Formula  Method  Remark  Result
gas-phase ligand exchange Ti(N(CH3)2)2Cl2 + Al(CH3)3 → Ti(N(CH3)2)(CH3)Cl2 + Al(N(CH3)2)(CH3)2  ωB97M-V//ωB97X-D3(BJ)  not checked against measurements  ΔH_rxn at 298 K 22.6 kJ/mol; ΔG of reaction at 100 °C and 1 bar 21.8 kJ/mol; ΔG of reaction at 200 °C and 1 bar 20.8 kJ/mol; ΔG of reaction at 300 °C and 1 bar 19.7 kJ/mol; ΔG of reaction at 400 °C and 1 bar 18.5 kJ/mol
reaction of BBr₃ with CH₃SH to form BBr₂SCH₃ and HBr in the gas phase  PW6B95-D3(BJ)//ωB97X-D3(BJ)  -  ΔH_rxn at 298 K -21.5 kJ/mol
gas-phase abstraction Ru(MeCp)2 + OH → Ru(cyclo[C(CH2)CHCHCHCH])(MeCp) + H2O  ωB97M-V//ωB97X-D3(BJ)  this method missed its lab check on transition metals' reaction enthalpies  ΔH_rxn at 298 K -99.5 kJ/mol; ΔG of reaction at 100 °C and 1 bar -104.5 kJ/mol; ΔG of reaction at 200 °C and 1 bar -106.0 kJ/mol; ΔG of reaction at 300 °C and 1 bar -107.5 kJ/mol; ΔG of reaction at 400 °C and 1 bar -109.1 kJ/mol
exchange reaction NbI₅(g) + BCl₃(g) → NbClI₄(g) + BCl₂I(g)  PW6B95-D3(BJ)//ωB97X-D3(BJ)  not checked against measurements  ΔH_rxn at 298 K 24.4 kJ/mol
Rh(CH₂CHCH₂)(CO)₂ + HBr → RhH(CH₂CHCH₂)Br(CO)₂ (gas phase, oxidative addition)  CCSD(T)//ωB97X-D3(BJ)  the same calculation in ωB97M-V missed its lab check on transition metals' reaction enthalpies; the path may end in a higher isomer of the product  ΔH_rxn at 298 K -49.4 kJ/mol
the gas-phase ligand exchange TaBr5 + SiH2I2 → TaBr4I + SiH2BrI  PW6B95-D3(BJ)//ωB97X-D3(BJ)  not checked against measurements  ΔH_rxn at 298 K 0.2 kJ/mol
the gas-phase protolysis SnCl2 + HBr → SnBrCl + HCl  ωB97M-V//ωB97X-D3(BJ)  -  ΔH_rxn at 298 K -10.3 kJ/mol; ΔG of reaction at 100 °C and 1 bar -12.0 kJ/mol; ΔG of reaction at 200 °C and 1 bar -12.4 kJ/mol; ΔG of reaction at 300 °C and 1 bar -12.8 kJ/mol; ΔG of reaction at 400 °C and 1 bar -13.2 kJ/mol
exchange reaction PtH₃F₃(g) + BH₃(g) → PtH₄F₂(g) + BH₂F(g)  r2SCAN-D4//ωB97X-D3(BJ)  not checked against measurements; a species has a lower, rearranged form; strong spin-orbit coupling is left out; a species is a high-lying triplet, not what would really form  ΔH_rxn at 298 K -229.6 kJ/mol
protolysis reaction Ti(CH₃)Cl₃(g) + (CH₃)₃CNH₂(g) → Ti((CH₃)₃CNH)Cl₃(g) + CH₄(g)  PBE0-D3(BJ)//ωB97X-D3(BJ)  the same calculation in ωB97M-V missed its lab check on transition metals' reaction enthalpies  ΔH_rxn at 298 K -121.6 kJ/mol
reaction of Hf(OH)₂F₂ with H₂O to form Hf(OH)₃F and HF in the gas phase  ωB97M-V//ωB97X-D3(BJ)  this method missed its lab check on transition metals' reaction enthalpies  ΔH_rxn at 298 K 50.1 kJ/mol; ΔG of reaction at 100 °C and 1 bar 49.1 kJ/mol; ΔG of reaction at 200 °C and 1 bar 48.7 kJ/mol; ΔG of reaction at 300 °C and 1 bar 48.1 kJ/mol; ΔG of reaction at 400 °C and 1 bar 47.3 kJ/mol
gas-phase silyl group transfer between RhCl₃ and SiH₂Cl₂ producing Rh(SiHCl₂)Cl₂ and HCl  CCSD(T)//ωB97X-D3(BJ)  not checked against measurements; a ground state's spin is unsure  ΔH_rxn at 298 K -94.0 kJ/mol
the gas-phase addition Mo((CH3)3CN)2Cl2 + SiH4 → MoH(SiH3NC(CH3)3)((CH3)3CN)Cl2  PBE0-D3(BJ)//ωB97X-D3(BJ)  not checked against measurements  ΔH_rxn at 298 K -20.3 kJ/mol